monoclinic hafnium(IV) oxide, native O interstitial, overall spin moment 0 μB when the defect charge is +2, 1 μB when it is +1
functional: DFT (r2SCAN)
remark: one charge would lose its carrier to a band; such values missed their lab check
energy of the effective phonon mode at charge +2, 1D configuration coordinate for the +2/+1 transition: 38 meV
Franck–Condon shift dFC in charge state +1, from the geometry of charge state +2: 3.36 eV
Huang–Rhys S of the final charge state +1 after a vertical transition at the geometry of charge state +2: 120
energy of the effective phonon mode at charge +1, 1D configuration coordinate for the +2/+1 transition: 27 meV
spectral width of the emission at T = 0 K (e⁻ capture, initial q = +2): 0.84 eV

the gas-phase reaction [Mo(NH2)5]2 → 2 Mo(NH2)5
functional: ωB97M(2)//PBE0-D3(BJ)
remark: not checked against measurements; a ground state's spin is unsure
dissociation enthalpy ΔH at 298 K: 64.6 kJ/mol

Si(100)-(2×1) with every dimer capped by one OH and one H, the OH groups aligned on one side of the row, F atom (bonded to Si of the surface; accepting an H bond from O) of reacted NF3 (split into N (on Si) and 3 × F (on Si)), 0.85 nm⁻² coverage
functional: PBEsol ΔSCF on r2SCAN+rVV10 geometries
remark: not checked against measurements; other products may be lower
F 1s binding energy shift relative to F bonded to N in gas-phase NF₃: -5.35 eV

low-density non-crystalline InGaZnO₄ (mass density 5.53 g/cm³), O atom (neighbours Ga at 1.82 Å (which has 4 O), Ga at 1.84 Å (4 O), Zn at 1.97 Å (3 O); 2.66 Å from the defect) at an O vacancy (charge 0; the missing O was bonded to 2 Ga and 2 Zn; nearest metals Ga at 1.2 Å, Zn at 1.8 Å, Zn at 1.9 Å, Ga at 2.6 Å and Ga at 2.9 Å)
functional: HSE06 ΔSCF on r2SCAN geometries
remark: not checked against measurements; a learned potential made the glass
EB(O 1s) − ⟨EB(O 1s, defect-free film)⟩: 0.79 eV

gaseous CBr, name: bromomethylidyne radical
functional: ωB97M-V//ωB97X-D3(BJ)
ΔE for cation relaxation from the neutral equilibrium structure: -0.26 eV
energy change of the anion on relaxation from the neutral geometry: -0.28 eV

an adlayer of atomic Cl on N-terminated ε-TaN(10-11), 1.12 nm² cell
functional: rev-vdW-DF2
remark: the surface itself rearranges; lies above a mixture of thinner and denser layers in rev-vdW-DF2
φ (coverage 11.6 nm⁻²): 5.70 eV
mean Bader charge per adsorbate at 11.6 per nm²: -0.54 e

monoclinic (P21/c) ZrO2 with Si on 6.25% of the cation sites, with the dopants filling adjacent cation planes in turn, normal to the polar phase's c axis, stress-free, Zr30Si2O64 cell
functional: hybrid DFT (HSE06)
mean strain-clamped static permittivity, electronic plus ionic: 18.6
smallest principal component of the clamped static dielectric tensor: 16.0
median principal value of the static relative permittivity tensor, constant strain: 18.6
largest principal static relative permittivity ε^S: 21.2

titanium trialuminide (TiAl₃) [No. 139], N hopping between interstitial positions, N surrounded by 3 Al and 1 Ti at the rate-determining saddle point for three-dimensional diffusion
functional: DFT (r2SCAN)
partial charge on nitrogen from Bader analysis: -2.37 e
nitrogen atomic volume V from Bader partitioning: 14.7 Å³

the gas-phase dissociation AsH(OH)⁻ → As(OH)⁻ + H
functional: ωB97M-V//ωB97X-D3(BJ)
remark: not checked against measurements
dissociation energy D_0: 2.94 eV

Ru(0001) with 4.0 F/nm² on the terrace, etch step *RuO3 + *F → RuO3F(g) (the Ru is an adatom, and takes F from the terrace), A = 1.01 nm² per surface cell
functional: rev-vdW-DF2//r2SCAN+rVV10
remark: not checked against measurements; its electronic state is in doubt; other bonds change too; the open-shell product is less sure; the path was followed in a higher electronic state
ΔE_des of the gaseous product: 5.11 eV

V adatom on a free-standing 1H-MoS₂ monolayer with a nearest-neighbour S divacancy in the top layer, adsorption from the upper side, relaxed
functional: r2SCAN+rVV10
Bader partial charge of vanadium: 0.93 e
m_Hirshfeld(V): 1.56 Bohr magnetons
total spin magnetic moment: 1 Bohr magnetons
minimum V–Mo distance: 2.49 Å
minimum V–S distance: 2.60 Å

non-crystalline In–Ga–Zn oxide with [In]:[Ga]:[Zn] = 2:1:1, O atom (bonded to 2 In and 1 Ga; 3.71 Å from the defect) at interstitial H (charge +1; as a hydroxyl; nearest metals Zn at 2.3 Å, Zn at 2.3 Å, In at 2.6 Å, Ga at 2.8 Å and In at 3.0 Å)
functional: HSE06 on r2SCAN geometries
remark: such values missed their lab check; a learned potential made the glass
electric quadrupole coupling constant C_Q of the O-17 nucleus: 5.19 MHz

gas-phase reaction AgCl(NMe3) → AgCl + NMe3
functional: ωB97M-V//PBE0-D3(BJ)
remark: not checked against measurements
BDE_298: 123.1 kJ/mol
ΔGr at 298 K and 1 bar: 78 kJ/mol
ΔGr at 500 K and 1 bar: 46 kJ/mol
ΔGr at 700 K and 1 bar: 14 kJ/mol

additional O atom in a-Ta₅₀Si₂₀N₃₀, average over simulation cells, zero-point energy not included
functional: PBEsol on rescaled r2SCAN geometries
remark: not checked against measurements; the glass itself settled at a site, which makes this unsure; a learned potential made the glass
E_sol (most stable site, per atom, vs. triplet O₂ gas): -3.32 eV

amorphous SiO₂ with 4.1 OH/nm², reaction O-H* + O-SiMe2(NMe2)* → (O)2SiMe2* + HNMe2 (later ligand exchange; following O-H* + SiMe2(NMe2)2 → O-SiMe2(NMe2)* + HNMe2; the grafted Si is bonded to one O of the surface), lateral cell area of 1.45 nm²
functional: HSE06-D3(BJ)//r2SCAN+rVV10
remark: not checked against measurements; one patch of a glass that a learned potential made
ΔE_rxn (separated products): 0.27 eV
reaction energy to the adsorbed products, before desorption: -0.09 eV
energy of desorption of the gaseous product: 0.36 eV

Gd–Ge co-doped polar o-phase HfO₂ (Pca2_1) with Gd on 12.5% and Ge on 6.25% of cation sites, compensated by vacancies on 3.12% of O sites, stress-free, one Hf₂₆Gd₄Ge₂O₆₂ SQS, monodomain, 1 = long axis, 3 = polarization direction with fluorite as the nonpolar reference
functional: DFT (r2SCAN)
remark: not checked against measurements
C44: 67 GPa
C55: 61 GPa
C66: 90 GPa

non-crystalline In–Ga–Zn oxide with [In]:[Ga]:[Zn] = 10:1:1, O atom (bonded to 3 In and 1 Ga; 2.68 Å from the defect) at interstitial H (charge +1; as a hydroxyl; nearest metals In at 2.5 Å, In at 2.6 Å, In at 2.7 Å, In at 2.9 Å and In at 3.1 Å)
functional: LAK on r2SCAN geometries
remark: such values missed their lab check; a learned potential made the glass; includes a lasting rearrangement of the glass
electric quadrupole coupling constant C_Q of the O-17 nucleus: -2.03 MHz

third transition structure along the Si–N scission pathway for the aqueous reaction of HF with silicon nitride modeled as a Si(NH₂)₂F-NHSiH₃ cluster, 3 further explicit waters, etchant at 1 mol/L, associative path; at this point: 3 H transfers
functional: ωB97M-V/SMD//B3LYP-D4
WBI(Si–N_leaving): 0.67
IAO atomic charge at the Si centre: 1.84 e
intrinsic atomic orbital (IAO) charge of the departing nitrogen: -1.20 e

short-circuited metal-insulator-metal stack of Mo(110), tetragonal P42/nmc ZrO₂(100) and Mo(110), 8 cation planes thick, clamped to the polar phase's lattice, pseudocubic indices, fourfold axis in the plane along the polar phase's long axis, bcc Mo strained to fit the film, abrupt single-domain model
functional: r2SCAN+rVV10
remark: not checked against measurements
OOP electric field magnitude in the film: 0.0 MV/cm

gas-phase reaction Si(nPr)F3 → SiF3 + nPr
functional: a collision-limit estimate on r2SCAN-D4//PBE0-D3(BJ)
remark: not checked against measurements
log10 of an upper bound on the high-pressure rate constant in s⁻¹ at 200 °C: -21.8
log10 of an upper bound on the high-pressure rate constant in s⁻¹ at 300 °C: -14.5
log10 of an upper bound on the high-pressure rate constant in s⁻¹ at 400 °C: -9.4

rhombohedral YOF [R-3m], Zr on Y's site
functional: hybrid DFT (HSE06)
remark: this method missed its lab check on levels
zero-phonon line energy E_ZPL for capture of a hole by the defect with charge 0: 5.57 eV
Franck–Condon shift for hole capture at charge 0: 1.28 eV
mean phonon energy ħω for hole capture at q = 0: 65 meV
lower bound on the Huang–Rhys factor S for hole capture in charge state 0: 19.5
classical NMP hole-capture barrier (initial charge state 0): 3.61 eV
luminescence band maximum for radiative capture of a hole by the defect with charge 0: 4.30 eV

rock-salt titanium(IV) carbide [No. 225], He hopping between interstitial positions, path: the lowest for long-range travel
functional: DFT (PBEsol)
remark: it may have changed its form; not checked against measurements
Em at +2% biaxial (001) in-plane strain, most favourable orientation: 0.140 eV

gas-phase EI fragmentation RhH(CO)₄ + e⁻ → [Rh(CO)₄]⁺ + H + 2e⁻
functional: PBE0-D3(BJ)//ωB97X-D3(BJ)
remark: not checked against measurements
reaction threshold energy from thermochemistry at 0 K: 9.43 eV

bare Cu(111) vs. a-HfO₂ (6.7 OH/nm²), initial uptake of MoO2Cl2 after the inhibitor 3-hexyne (100 Pa; a full layer wherever it stays), at 10 Pa precursor
functional: transition-state theory on r2SCAN+rVV10 (no better than guessing on published processes)
remark: this method missed its lab check on sticking probabilities; first steps on ideal surfaces, not a film's selectivity; one patch of a glass that a learned potential made; this approach missed its lab check on selectivity; uptake on Cu(111) is rough
log10 of the Cu(111)/HfO₂ uptake rate ratio at 250 °C: 0.0

MgCl₂(10-14) slab, reaction Mg* + 2 Cl* + 2 HBr(g) → Mg vacancy + MgBr2(g) + 2 HCl(g) at a top Mg atom (originally bonded to 5 Cl), A = 1.56 nm² per surface cell
functional: ωB97M-V//r2SCAN+rVV10
remark: r2SCAN+rVV10 missed its lab check on which materials etch
overall energy of reaction per atom etched: 3.21 eV

NH₂/NH₃-terminated AlN(0001) (3:1 ratio, all surface Al atoms capped), band of the wag of NH2 bonded to Al (mixed with the rock of NH2 bonded to Al; motion of the slab's own bonds; the highest in wavenumber of 3 such; one mode per cell), A_cell = 1.0 nm²
functional: rev-vdW-DF2
remark: the slab has an unscreened polarization field
vibrational frequency in the harmonic approximation: 746 cm⁻¹

Σ13 (31-40)[0001] symmetric tilt grain boundary in hcp Os
functional: r2SCAN + Landauer transport
remark: this method missed its lab check; may not be converged
area-normalized resistance: 1.11 fΩ m²
mean reflection coefficient for electrons: 56.2 %
specific Landauer conductance (per unit area): 0.5052 ×10¹⁵ S/m²

elementary step Mo(NH)Cl₄* → Mo(HCl)NCl₃* on β-Mo₂N(001) with Mo/N termination
functional: optB88-vdW//rev-vdW-DF2
remark: the same calculation in rev-vdW-DF2 missed its lab check; no saddle was found on the path; the top lies below the separated reactants or products
energy of the highest point on the proposed path relative to the adsorbed reactant: 1.26 eV

IrAl [No. 221], shear displacement of 1/2[1-11] across the (110) slip plane
functional: LDA on r2SCAN geometries
remark: not checked against measurements; the energy rises all the way to the end
unstable stacking fault energy γ_usf with relaxation only normal to the slip plane: 1401 mJ/m²

interstitial hydrogen in amorphous gallium zinc oxide (Ga:Zn = 1:1), simulation cell of 162 atoms, sample ID 5
functional: HISS + transition-state theory with r2SCAN prefactors
remark: a learned potential made the glass; the activation energy is too high, to judge by measurements
log₁₀(D / cm² s⁻¹) at 100 °C for EF = E_CBM, including trapping at q = -1: -22.5
log₁₀(D / cm² s⁻¹) at 200 °C for EF = E_CBM, including trapping at q = -1: -17.9
log₁₀(D / cm² s⁻¹) at 300 °C for EF = E_CBM, including trapping at q = -1: -14.8
log₁₀(D / cm² s⁻¹) at 400 °C for EF = E_CBM, including trapping at q = -1: -12.6

tmeda adsorbed on Al/Co-terminated CoAl(110), tmeda: tetramethylethylenediamine
functional: rev-vdW-DF2
remark: this method missed its lab check on binding energies
G_ads (harmonic), 10 Pa, 200 °C: 0.12 eV
G_ads (harmonic), 10 Pa, 300 °C: 0.41 eV
G_ads (harmonic), 10 Pa, 400 °C: 0.71 eV

bixbyite In2O3 [Ia-3], Zn on In's site, charge 0, spin 1/2, on the In site with 6 O at a mean 2.19 Å, about C2 symmetry, nucleus: In with 6 O at 2.12 to 2.24 Å, 2.24 Å from the atom with the most spin, mean of 2 alike
functional: hybrid DFT (HSE06)
remark: a lower, rearranged state exists
¹¹⁵In nuclear quadrupole coupling constant: 149 MHz
EFG asymmetry parameter η: 0.70
Voronoi spin population of the atom: -0.004 electrons
Ns↑ − Ns↓ in the atom's PAW sphere: -0.003 electrons
net p-electron spin within the atom's projector augmented-wave sphere: -0.003 electrons